formula  system  functional  remark  lg of the substrate-to-substrate uptake rate ratio, Ru(0001) divided by InGaZnO4, T = 150 °C  lg of the substrate-to-substrate uptake rate ratio, Ru(0001) divided by InGaZnO4, T = 250 °C  lg of the substrate-to-substrate uptake rate ratio, Ru(0001) divided by InGaZnO4, T = 350 °C
Ru(0001) (clean) vs. a-InGaZnO4 (6.9 OH nm⁻²)  initial uptake of bis(ethylcyclopentadienyl)ruthenium after the inhibitor (dimethylamino)trimethylsilane (100 Pa; a layer with a one-molecule gap in each cell wherever it stays), gas-phase precursor at a pressure of 10 Pa  transition-state theory on r²SCAN+rVV10 (no better than guessing on published processes)  this method missed its lab check on sticking probabilities; first steps on ideal surfaces, not a film's selectivity; one patch of a glass that a learned potential made; the slab has a lower form; this approach missed its lab check on selectivity; uptake on InGaZnO4 may be too low; uptake on Ru(0001) may be too high  46.1  38.4  33.1